DFT results

crystal & case & method & remark & result \\
\hline
α-cristobalite SiO2 (101) with silanol number αOH = 4.9 nm⁻² (single silanols) & O atom (in a molecule with no bond to the surface; bonded to H and O; accepting an H bond from O, donating an H bond to O) of intact adsorbed H2O2, surface coverage 0.61 nm⁻² & r²SCAN ΔSCF on r²SCAN+rVV10 geometries & not checked against measurements & initial-state part of the O 1s shift (relative to O bonded to H and O in gaseous H2O2) 0.84 eV \\
HfO2 layer on the (001) surface of silicon & O atom (bonded to 2 Si at 1.64 Å with an angle of 157°; 1.6 Å from the defect's centre; 0.2 Å into the Si from the interface) at a Si dangling bond (backed by two Si and one O) (charge 0; spin moment 1 μB; 0.6 Å into the Si from the interface) in a stack & PBEsol ΔSCF on HSE06 geometries & atoms' shifts narrowly missed their lab check; one small model of the interface & contribution of initial-state effects to the oxygen 1s XPS shift compared with the same atom without the defect 0.06 eV; contribution of final-state screening to the oxygen 1s XPS shift compared with the same atom without the defect -0.17 eV \\